First-principles data

BaAu2GaGe(100) surface (No. 129), 9.2 Å film
functional: r2SCAN
surface energy: 0.77 J/m²

BeTl2SiTe4(100) surface (No. 121), 12.5 Å film
functional: PBEsol
surface energy: 0.20 J/m²

RuAl2(001) surface (No. 139), 8.4 Å film
functional: MACE-MPA-0 (machine-learned potential)
surface energy: 1.59 J/m²

TiVAl2(100) surface (No. 139), 11.6 Å film
functional: LDA
remark: doubtful: it includes the strain energy of another functional's geometry
surface energy: 2.02 J/m²

Cd2SeTe (Pmc21), (110) surface, 11.5 Å film
functional: PBEsol
surface energy: 0.27 J/m²

ZrMnP(010) surface (No. 62), 3.6 Å film
functional: PET-OMat-S (machine-learned potential)
surface energy: 2.08 J/m²

AgInTiS3(010) surface (No. 63), 7.6 Å film
functional: HSE06
remark: doubtful: it includes the strain energy of another functional's geometry
surface energy: 0.38 J/m²

K2NiF4-type K2CoF4(001) surface (No. 139), 6.5 Å film
functional: PET-OMat-S (machine-learned potential)
surface energy: 0.19 J/m²

Sc3NiC4(100) surface (No. 71), 8.5 Å film
functional: MACE-MPA-0 (machine-learned potential)
surface energy: 2.03 J/m²

Ba3Ti2O6(101) surface (No. 139), 7.8 Å film
functional: HSEsol
remark: doubtful: it includes the strain energy of another functional's geometry
surface energy: 0.98 J/m²

Y2CoZn(110) surface (No. 123), 4.8 Å film
functional: HSEsol
remark: doubtful: it includes the strain energy of another functional's geometry
surface energy: 1.36 J/m²

SrPd2Al(010) surface (No. 59), 13.7 Å film
functional: HSE06
remark: doubtful: it includes the strain energy of another functional's geometry
surface energy: 1.03 J/m²

CoGaGe(110) surface (No. 216), 9.8 Å film
functional: LDA
remark: doubtful: it includes the strain energy of another functional's geometry
surface energy: 1.45 J/m²

Ti3MoCo2Si3(010) surface (No. 38), 10.7 Å film
functional: optPBE-vdW
remark: doubtful: it includes the strain energy of another functional's geometry
surface energy: 2.60 J/m²

BeGeN2(010) surface (No. 33), 14.8 Å film
functional: HSE06
surface energy: 2.10 J/m²

RuRh2(11-20) surface (No. 164), 4.0 Å film
functional: r2SCAN
surface energy: 2.70 J/m²

Co2Pt3 (I4/mmm), (110) surface, 7.6 Å film
functional: r2SCAN
remark: doubtful: it includes the strain energy of another functional's geometry
surface energy: 2.19 J/m²

Fe2CoNi3(11-20) surface (No. 164), 7.4 Å film
functional: MACE-MPA-0 (machine-learned potential)
surface energy: 2.52 J/m²

V4W3(101) surface (No. 139), 9.1 Å film
functional: PBEsol
surface energy: 3.53 J/m²

ZnO(110) surface (No. 108), 4.5 Å film
functional: PBEsol
surface energy: 1.08 J/m²

CaTi2Ga4(100) surface (No. 139), 10.2 Å film
functional: LDA
remark: doubtful: it includes the strain energy of another functional's geometry
surface energy: 1.68 J/m²

IrB2 (Pmmn), (100) surface, 7.8 Å film
functional: rVV10
remark: doubtful: it includes the strain energy of another functional's geometry
surface energy: 2.09 J/m²

MnFe4Ni(010) surface (No. 38), 5.7 Å film
functional: r2SCAN
remark: doubtful
surface energy: 2.30 J/m²

MgRuO4(001) surface (No. 13), 5.0 Å film
functional: HSE06
remark: doubtful: it includes the strain energy of another functional's geometry
surface energy: 0.49 J/m²

ThZn4 (I4/mmm), (100) surface, 4.2 Å film
functional: HSE06
remark: doubtful: it includes the strain energy of another functional's geometry
surface energy: 1.26 J/m²

Ba2Au2Sn(100) surface (No. 71), 4.8 Å film
functional: HSE06
remark: doubtful: it includes the strain energy of another functional's geometry
surface energy: 0.50 J/m²

NiBi4(100) surface (No. 125), 13.0 Å film
functional: LDA
remark: doubtful: it includes the strain energy of another functional's geometry
surface energy: 0.54 J/m²

CaPb4S5 (Immm), (001) surface, 10.4 Å film
functional: SG4
surface energy: 0.59 J/m²

TiNiAg(110) surface (No. 107), 8.9 Å film
functional: r2SCAN
surface energy: 1.69 J/m²

AuCu2(001) surface (No. 141), 23.0 Å film
functional: r2SCAN+rVV10+SOC
surface energy: 1.57 J/m²

Zn2Ge3O8(100) surface (No. 12), 4.8 Å film
functional: MACE-MPA-0 (machine-learned potential)
surface energy: 0.60 J/m²

SrSn2Te3(010) surface (No. 12), 20.5 Å film
functional: PBEsol
surface energy: 0.49 J/m²